Computed values

DFT-r2SCAN gives Ni5Sc4La in P4/mmm a density of states within about 0.4 eV of the Fermi level of 0.656 states/eV per atom. DFT-r2SCAN predicts that a (100)-oriented surface of SnAg2BeS4 in I-4 (thickness t = 8.4 Å) has a surface energy of 0.8 J/m2. DFT-r2SCAN gives a neutral Sn vacancy in ZrSn2O6 in P-31m (27-atom cell) a net spin moment of the cell of 4 μB and a largest spin moment on one atom of 0.483 μB. DFT-r2SCAN gives Ni2IrLa in R3m a formation energy of -0.4 eV/atom. DFT-HSE06 predicts that a N_i[0] center in Ir9ZrSc2 in P4/mmm (periodic cell with 24 atoms) has a density of states within about 0.4 eV of the Fermi level of 0.497 states/eV per atom. DFT-PBEsol gives ScLi2SbS4 in P2/m a formation energy of -1.3 eV/atom. DFT-PBEsol predicts that a N_O center (next to 1 Bi and 2 Ga) in BiGaO4 in Cmmm (1 of 16 replaced) has a net spin moment of the cell of 0.992 μB and a largest spin moment on one atom of 0.606 μB. N12 gives ZnNi2Co in P4/mmm a net magnetic moment of 0.6 μB/atom. DD-PBE0 predicts that a V_Zn[0] center in Zn2CdS3 in Imm2 (periodic cell with 30 atoms) (remark: doubtful) has a net spin moment of the cell of 0.500 μB and a largest spin moment on one atom of 0.290 μB. DFT-r2SCAN gives Mn6V5Ge in Cmmm (remark: doubtful) a formation energy of -0.3 eV/atom. DFT-r2SCAN gives a (110)-oriented surface of Sr2SnO4 (strontium orthostannate) in Cmce (thickness t = 13.0 Å) an electron affinity of 2.5 eV. MACE-MPA-0+D3(BJ) (machine-learned potential) predicts that Hg2ZnTe3 in Cmc21 has a transverse speed of sound in a polycrystal of 1.408 km/s and an elastic Debye temperature of 147.3 K.